Computed values

Compound & Symmetry & Case & Functional & Remark & Result \\
\hline
T′-La2CuO4 & - & (100) slab, film 7.9 angstroms in thickness & optB88-vdW & doubtful & electronic density of states near the Fermi level (within about 0.2 eV) 0.365 states/eV per atom \\
rhombohedral Bi & R-3m & (11-20) slab, film 11.5 angstroms in thickness & LDA & doubtful & electronic density of states near the Fermi level (within about 0.2 eV) 0.112 states/eV per atom \\
2H-TaS2 & P63/mmc & 2D sheet, 1 monolayer & r²SCAN & - & electronic density of states near the Fermi level (within about 0.2 eV) 0.719 states/eV per atom \\
NiGe & R-3m & - & GGA-PBEsol & - & electronic density of states near the Fermi level (within about 0.2 eV) 0.664 states/eV per atom; avg. Fermi velocity vF 4.269 10⁵ m/s \\
HfCuGe & I4/mmm & (001) slab, film 20.0 angstroms in thickness & LDA & - & electronic density of states near the Fermi level (within about 0.2 eV) 0.388 states/eV per atom \\
In & - & slab model of the (001) surface, thickness ~7 Å, Ag replacing the outermost In atoms & GGA-PBEsol & - & electronic density of states near the Fermi level (within about 0.2 eV) 0.309 states/eV per atom \\
RuIr & P-6m2 & (11-20) surface, 6.8 Å film & BLYP & - & electronic density of states near the Fermi level (within about 0.2 eV) 1.454 states/eV per atom \\
FeCoAs2 & Pmn21 & (010) slab, film 15.6 angstroms in thickness & GGA-PBEsol & doubtful & electronic density of states near the Fermi level (within about 0.2 eV) 0.785 states/eV per atom \\
hcp Al & P63/mmc & - & rSCAN & - & electronic density of states near the Fermi level (within about 0.2 eV) 0.403 states/eV per atom \\
In2NAs & P3m1 & - & GGA-PBEsol & - & electronic density of states near the Fermi level (within about 0.2 eV) 0.190 states/eV per atom; avg. Fermi velocity vF 3.884 10⁵ m/s \\
RuFe2Ni & P4/mmm & (110) surface, 6.3 Å film & LDA (VWN) & - & electronic density of states near the Fermi level (within about 0.2 eV) 1.864 states/eV per atom; spin polarization near the Fermi level -13.91 %; maximum spin magnetic moment on a single atom 2.824 Bohr magnetons \\
IrAl3 & C2/m & (010) slab, film 7.3 angstroms in thickness & GGA-PBEsol & - & electronic density of states near the Fermi level (within about 0.2 eV) 0.431 states/eV per atom \\